First-principles data

With optB88-vdW//rev-vdW-DF2, we obtain for a layer of adsorbed C2H5C5H4 on a Ru(101̄1) slab (in-plane cell area 1.59 nm²) (remark: not checked against measurements) a mean formation energy per adsorbate (0.6 per nm², against CH4(g) and H2(g)) of 4.41 eV, a mean formation energy per adsorbate (1.3 per nm², against CH4(g) and H2(g)) of 4.52 eV, a mean formation energy per adsorbate (1.9 per nm², against CH4(g) and H2(g)) of 4.60 eV, a mean formation energy per adsorbate (2.5 per nm², against CH4(g) and H2(g)) of 4.58 eV, a mean formation energy per adsorbate (3.2 per nm², against CH4(g) and H2(g)) of 5.08 eV and a mean formation energy per adsorbate (3.8 per nm², against CH4(g) and H2(g)) of 5.35 eV.
With RPBE ΔSCF on r2SCAN+rVV10 geometries, we obtain for an N atom (in C2H6N; bonded to 2 C, and to 2 Rh of the surface) of reacted Sn(NMe2)4 (split into C6H18N3Sn (on Rh) and C2H6N (on Rh)) on clean Rh(111) (coverage = 1.01/nm2) (remark: not checked against measurements; other products may be lower) a core-level N 1s binding-energy shift (relative to N bonded to 2 C and Sn in gaseous Sn(NMe2)4, after adding the adsorbate-free surface's work function) of 0.13 eV.
Calculations on an In atom (bonded to 5 O; to 6 O without the defect; 3.61 Å from the defect) at interstitial H (charge -1; as a hydroxyl; nearest metals Zn at 2.4 Å, Ga at 2.4 Å, Ga at 2.5 Å, In at 2.7 Å and Zn at 2.7 Å) in amorphous InGaZnO₄ generated with a cooling rate of 270 K/ps with r²SCAN (remark: not checked against measurements; a learned potential made the glass; the structure isn't a minimum in HSE06; it may ionize in a larger cell; metals trap two of the electrons, and in HSE06 such forms are almost never as stable as charge +1; without the cell's charged background, about 0.2 eV higher per unit of positive charge; with the core hole its sign may differ) yield an initial-state In 1s binding-energy shift (relative to its element's mean in the defect-free film) of 0.05 eV and an initial-state In 1s binding-energy shift (relative to the same atom without the defect) of 0.06 eV.
With HSE06 on r2SCAN+rVV10 geometries, we obtain for AlN in the flat-layer P6_3/mmc-type hexagonal structure (planarity imposed), 16.7% of cation sites occupied by B (in-plane lattice fixed to that of wurtzite (0001) at -1% biaxial strain, one Al₄₀B₈N₄₈ special quasirandom structure) (remark: not checked against measurements) an energy relative to the wurtzite film of 397.9 meV per formula unit.
With r2SCAN ΔSCF on r2SCAN+rVV10 geometries, we obtain for a surface Mo atom (bonded to O and 10 Mo, and to O of the adsorbate; 1.1 Å below the adsorbate-free surface's top heavy atom; one of 3 alike) beside intact adsorbed RuO4 on Mo(110) with half a monolayer of O adsorbed at three-fold hollows in a (2×1) pattern (coverage = 0.89/nm2) (remark: its lab check passed, but had no case like this; partly dissociated, with a bond stretched by over 18%; at best metastable, as a reacted form is lower; a bond of the surface opens) a core-level Mo 3d5/2 binding energy (from the Fermi level, calibrated to one measured line) of 228.25 eV, a core-level Mo 3d5/2 binding-energy shift (relative to the substrate's own line) of 0.35 eV, an initial-state part of the Mo 3d5/2 shift (relative to the substrate's own line) of 0.51 eV and a final-state (screening) part of the Mo 3d5/2 shift (relative to the substrate's own line) of -0.16 eV.
Calculations on polar orthorhombic ZrO₂ with Ce substituting for 6.25% of the cations ((111) film, +3% biaxial strain, Zr₃₀Ce₂O₆₄ SQS cell, single domain, axis 1 = long axis, axis 3 ∥ P (fluorite reference)) with r2SCAN+rVV10 yield a clamped-ion piezoelectric constant e33 of 0.60 C/m², an internal-strain part of the piezoelectric constant e33 of -2.87 C/m² and a clamped-ion elastic constant C33 of 401 GPa.
With HSE, we obtain for H interstitial in amorphous In-Ga-O (In:Ga = 3:1) (N = 180 atoms, sample 1) (remark: a learned potential made the glass; the activation energy is too high, to judge by measurements) a long-range migration barrier from the deepest site (charge +1) of 1.32 eV.
Calculations on TiF₄(ads) + AlI₂(ads) → AlFI₂(ads) + TiF₃(ads) on Al-terminated γ-TiAl(110) with harmonic transition-state theory on optB88-vdW//rev-vdW-DF2 (remark: the same calculation in rev-vdW-DF2 missed its lab check on barriers) yield a log10 of the forward rate constant in s⁻¹ (200 °C, per site at unit coverages) of 6.8, a log10 of the forward rate constant in s⁻¹ (300 °C, per site at unit coverages) of 7.9, a log10 of the forward rate constant in s⁻¹ (400 °C, per site at unit coverages) of 8.7 and a log10 of the backward rate constant in s⁻¹ (300 °C, per site at unit coverages) of 12.2.